Computed values

ZrSn2Se6 [P-31c] (on the lattice of ZrSn2S6) was studied in rev-vdW-DF2, where its density of states within about 0.4 eV of the Fermi energy equals 0.341 states/eV per atom. Within SevenNet-l3i5 (machine-learned potential), rhombohedral Lu2NO [R-3m, rhombohedral] is found to have a lowest Γ-point phonon frequency excluding acoustic modes (imaginary reported as negative) of 101.9 cm⁻¹. Within HSE12, hexagonal KSrSb [P63/mmc, hexagonal] is found to have a calculated energy band gap of 1.2 eV. Within PBEsol, trigonal Au7Ni2 [P-31m, trigonal] (-1.5% strain along [1-100], no Poisson relaxation) is found to have a density of states within about 0.2 eV of the Fermi energy of 0.598 states/eV per atom, a strain energy of 2.719 meV atom⁻¹ and a uniaxial stress (+ tensile, − compressive) of -3.803 GPa. tetragonal Nb4W5Mo [P4/mmm, tetragonal] was studied in v2-sregTM, where its reflectance at 589 nm equals 56.45 %, its optical constant n at 589 nm equals 3.345, its imaginary part of the refractive index at 589 nm equals 3.442, its optical constant n at 193 nm equals 1.030 and its imaginary part of the refractive index at 193 nm equals 3.079. orthorhombic In5BSb6 [C222, orthorhombic] was studied in HSE06, where its calculated energy band gap equals 0.3 eV. NbReSe4 [Pm] was studied in HSE06+D3(BJ), where its calculated energy band gap equals 1.1 eV. As2SeSBr2 [Pm] was studied in PET-OMat-S+D3(BJ) (machine-learned potential), where its Hill-averaged shear modulus G_H equals 7.40 GPa, its Young's modulus E in the Hill approximation equals 19.87 GPa and its Poisson's ratio from the Hill-averaged bulk and shear moduli equals 0.342. Within HISS+SOC, monoclinic C2P2O6S2 [C2/c, monoclinic] (6 GPa) is found to have an average electron effective mass of 1.03 m0. Within r²SCAN, Pt2PbGa2 [P63/mmc] is found to have an a-axis lattice constant of 4.106 Å, a c-axis lattice parameter of 13.29 Å, a theoretical density of 12.61 g/cc and an average nearest-neighbor distance of 2.602 Å. trigonal Cd3Zn5S6Te2 [P3m1, trigonal] (under biaxial strain of +1.6% in the (0001) plane) was studied in HSE06, where its calculated energy band gap equals 1.2 eV. Within PET-MAD-S 1.6 (machine-learned potential), orthorhombic V5AgC2 [Immm, orthorhombic] is found to have a bulk modulus B of 211 GPa. orthorhombic LaLuS3 [Pnma, orthorhombic] was studied in WC, where its calculated minimum direct energy gap equals 2.105 eV. Within SevenNet-0 (machine-learned potential), rhombohedral Ti4Ru [R-3m, rhombohedral] is found to have a ΔE_f of -0.4 eV/atom. tetragonal Li2BaCrO4 [I-42m, tetragonal] (parallel spins) was studied in PBEsol, where its mean atomic volume equals 13 Å³/atom. monoclinic Ti3Pt5 [P2/m, monoclinic] was studied in HSE06, where its density of states within about 0.4 eV of the Fermi energy equals 0.485 states/eV per atom and its largest atomic spin magnetic moment equals 0.684 μ_B. RhGa2Al6 [P-62m] was studied in MACE-MPA-0 (machine-learned potential), where its elastic constant C44 equals 26.54 GPa, its Poisson's ratio from the Hill-averaged bulk and shear moduli equals 0.392, its polycrystalline P-wave velocity equals 4.869 km s⁻¹, its aggregate shear-wave velocity V_S equals 2.055 km s⁻¹ and its Θ_D (elastic) equals 272.8 K. Within r²SCAN+D3(BJ), monoclinic Zr4SnS10 [C2/m, monoclinic] (lattice fixed to that of Zr4SnSe10) is found to have an average nearest-neighbor distance of 2.571 Å and an average distance from the S site to its 3 nearest neighbors of 2.601 Å. Within r²SCAN, SnSi3C2Ge2 [Cm] (at 1.5 GPa) is found to have an a-axis lattice constant of 11.25 Å, a unit-cell edge length b of 3.159 Å, a c-axis lattice parameter of 7.200 Å, a theoretical density of 4.882 g/cc, an average nearest-neighbor distance of 2.069 Å and a distance from germanium to the closest atom in its first coordination shell of 2.341 Å. monoclinic InAl3P2SbAs [Cm, monoclinic] was studied in r²SCAN+D3(BJ) (remark: doubtful), where its average electron effective mass equals 0.17 m0. Within M06-SX, monoclinic Pb2LaNbO6 [C2/m, monoclinic] is found to have a calculated minimum direct energy gap of 3.383 eV and a median energy of optical transitions of 7.305 eV. orthorhombic Sc3Hf2TaCo6 [Cmmm, orthorhombic] was studied in HSE06, where its ΔE_f equals -0.5 eV/atom. Within GFN1-xTB (tight binding), trigonal Pt5SSe8Te [P3m1, trigonal] (under biaxial strain of +0.75% in the (0001) plane) is found to have a density of states within about 0.4 eV of the Fermi energy of 0.324 states/eV per atom. tetragonal Hf3Te [I-4, tetragonal] was studied in PBEsol, where its theoretical density equals 12.84 g/cc, its average nearest-neighbor distance equals 2.851 Å, its a-axis lattice constant equals 11.11 Å, its c-axis lattice parameter equals 5.557 Å and its average Hf-site bond length (first coordination sphere) equals 3.186 Å.